Simulation summary

Compound  Symmetry  System  Theory  Remark  Result  measured
SrPdAl3  -  (100) film, about 13 Å thick  HSE06  -  computed energy gap 0.00 eV  -
Al4 Cu2 Fe1(11-20) surface  R-3m  thickness t = 10.2 Å  PBEsol+DMFT  -  maximum PM-phase persistent d-shell moment 0.987 μ_B; largest instantaneous d-shell magnetic moment 1.944 μ_B; mass enhancement m*/m 1.629  -
epsilon-TaN  P-62m  Ru replacing Ta (6-fold site), 1/18 substitution  PBEsol  -  substitutional energy 4.32 eV  -
Ba2CoN2  I4/mmm  (001) surface, 19.0 Å film  HSE06  doubtful  electron affinity χ 0.96 eV  -
Ag1 Al1 Cd2 O4(100) surface  I-42m  thickness t = 10.1 Å  HSE12s  doubtful: this k-mesh is coarse for a metal  electron affinity χ 5.86 eV  -
Al1 C1 O1 Y1(11-20) surface  P6<sub>3</sub>mc  thickness t = 6.9 Å  PBEsol  -  electron affinity χ 1.96 eV  -
LaBiRu2O6  R3  neutral Ru vacancy (site 2 of 2), 30-atom cell  LDA  doubtful: the average over energy may be far from the value at the Fermi level itself, and can even change the other way  N(E) within ~0.4 eV of E<sub>F</sub> 0.713 states/eV per atom  -
V5Cr4Ni  P4/mmm  (101) surface, 11.3 Å film  HSE06  -  computed energy gap 0.00 eV  -
Ga2 Ge2 O7(010) surface  C2/m  thickness t = 8.5 Å  PBEsol  -  electron affinity χ 5.16 eV  -
Fe1 Ge2 Mn1 Y1(100) surface  I-4m2  thickness t = 5.8 Å  r2SCAN  -  magnetic moment 1.16 μ_B/atom  -
As1 In3 N1 Sb1  Cm  -  r2SCAN  -  incompressibility 59 GPa  -
Bi1 Co1 Cu1 In1(110) surface  Pmc2<sub>1</sub>  thickness t = 12.9 Å  r2SCAN  -  N(E) within ~0.2 eV of E<sub>F</sub> 0.706 states/eV per atom  -
Au4Al  P213  -  PBEsol  -  computed energy gap 0.00 eV  band gap = 0 eV (a metal, no gap)
r-TiAl<sub>2</sub>  -  -  optB88-vdW  -  N(E) within ~0.4 eV of E<sub>F</sub> 0.463 states/eV per atom  -
Cu2 Pt7  P-31m  Li replacing Cu, 1/6 substitution  MACE-MPA-0 (machine-learned potential)  -  substitutional energy -1.00 eV  -
C3 Nb2 Ta1 Ti1(11-20) surface  R3m  thickness t = 6.2 Å  r2SCAN+SOC  doubtful: it includes the strain energy of another functional's geometry  surface energy σ 3.40 J m-2  -